[r²SCAN+rVV10] tetragonal KNa2At3 in I4/mmm, #139: absolute value of the nuclear quadrupole coupling constant of sodium = 0.446 MHz, max. NQR freq. (Na) = 0.223 MHz
[r2SCAN] Ba2Pd6GaSb in R-3m: absolute value of the nuclear quadrupole coupling constant of palladium = 168 MHz, max. NQR freq. (Pd) = 46.2 MHz, Vzz at the Ga nucleus = -16.1 ×10²¹ V/m², quadrupole asymmetry parameter for gallium = 0.00, absolute value of the nuclear quadrupole coupling constant of gallium = 66.7 MHz, max. NQR freq. (Ga) = 33.4 MHz
[r2SCAN] CsClF2 in Pnnm: absolute value of the nuclear quadrupole coupling constant of chlorine = 140 MHz, max. NQR freq. (Cl) = 70.0 MHz, Vzz at the F nucleus = 22.6 ×10²¹ V/m², quadrupole asymmetry parameter for fluorine = 0.00
[r²SCAN+rVV10] triclinic C14H12N2O4SZn in P-1, #2: absolute value of the nuclear quadrupole coupling constant of sulfur = 6.30 MHz, max. NQR freq. (S) = 3.55 MHz